[r2SCAN] Cu4HfSe4 in I-42m: isochoric specific heat at 298 K = 0.287 J/(g K)
[r2SCAN] MgInGaF6 in P312 (remark: signs depend on the cell's orientation): second-harmonic coefficient (d22) = -0.05 pm/V
[r2SCAN] Pb4Zr3TiO12 (PZT 75/25) in P1 (remark: signs depend on the cell's orientation): Pockels coefficient (r22) = 15.1 pm/V, Pockels coefficient (r61) = 11.8 pm/V, Pockels coefficient (r33) = -11.7 pm/V, Pockels coefficient (r12) = 8.57 pm/V, Pockels coefficient (r11) = 6.20 pm/V, Pockels coefficient (r32) = 5.37 pm/V
[HSE06+SOC] MgSb2Se4 in C2/m: undoped conductivity over relaxation time (best conducting, 600 K) = 4.8e-05 ×10¹⁸ per Ω m s, undoped conductivity over relaxation time (best conducting, 900 K) = 0.0048 ×10¹⁸ per Ω m s, undoped conductivity over relaxation time (second, 600 K) = 3.9e-05 ×10¹⁸ per Ω m s, undoped conductivity over relaxation time (second, 900 K) = 0.0033 ×10¹⁸ per Ω m s, undoped conductivity over relaxation time (third, 600 K) = 1.8e-05 ×10¹⁸ per Ω m s, undoped conductivity over relaxation time (third, 900 K) = 0.0016 ×10¹⁸ per Ω m s
[r2SCAN and r2SCAN+rVV10] Y2GeTe4 in C2/m: static dielectric constant = 46.0
[r2SCAN+U] YVF5 in C2/c: mean phonon frequency (Y) = 198 cm-1, mean phonon frequency (V) = 271 cm-1, mean phonon frequency (F) = 275 cm-1
[r2SCAN] CaGa2O4 (monocalcium gallate) in Pna21: strongest Raman line = 542 cm-1, strongest Raman line percent of area = 14, strongest Raman line efficiency = 32 ×10⁻⁹ per cm per sr, total Raman efficiency = 230 ×10⁻⁹ per cm per sr, mean electronic permittivity = 3.29
[r2SCAN] CaAl2Si6O16 in P1 (remark: without LO-TO splitting): highest zone-center phonon = 1205 cm⁻¹
[r2SCAN+rVV10] In2TeSe2 in C2/m, at 300 K: lattice thermal conductivity within one 100 nm grain (a) = 0.27 W/(m K), lattice thermal conductivity within one 100 nm grain (b) = 2.2 W/(m K), lattice thermal conductivity within one 100 nm grain (c) = 0.71 W/(m K)
[r2SCAN+SOC] CaPtSi in P213 (remark: The undoped crystal's own electrons and holes change the coefficient by 10 μV/K or more up to 10²¹ per cm³ at 300 K, up to 10²¹ at 600 K and up to 10²¹ at 900 K, and the second set's often at heavier doping and lower temperature too. Those values hang on the overlap, and on giving electrons and holes the same relaxation time. HSE06 gives these bands no gap): undoped Seebeck coefficient (300 K) = 8 μV/K, undoped Seebeck coefficient (600 K) = 16 μV/K, undoped Seebeck coefficient (900 K) = 23 μV/K
[HSE06+SOC] Bi2TeI in R-3m: undoped Seebeck coefficient (300 K) = 9 μV/K, undoped Seebeck coefficient (600 K) = 12 μV/K, undoped Seebeck coefficient (900 K) = 10 μV/K
[r2SCAN] CaB3O5(OH) in Pna21: largest shear thickness coupling k2 = 2.5 %, largest clamped film e31f = 0.28 C/m², largest harvesting figure = 1.3 GPa